Simulation summary

## nickel rhodium fluoride (NiRhF₆) [R3̄, #148], +2.4% (0001) biaxial strain
PBEsol results
remark: without LO-TO splitting
ω_max(Γ): 558 cm⁻¹